Calculated properties

amorphous ZrO2, reaction Zr-O + HCl → Zr-Cl + H-O of one molecule with one Zr-O bond, at one 2 Å bond picked for a low transition state, with the attacked Zr bonded to 6 O, and the leaving O to 2 Zr at an angle of 146° to the bond, in the product
functional: r2SCAN+rVV10
remark: a learned potential made the glass; other bonds change too; the molecule falls apart with next to no barrier; the attacked bond doesn't fully break
distance from the attacked Zr to the leaving O: 2.38 Å
distance from the attacked Zr to the molecule's Cl: 2.66 Å
distance from the molecule's Cl to the transferred H: 2.49 Å
distance from the leaving O to the transferred H: 0.99 Å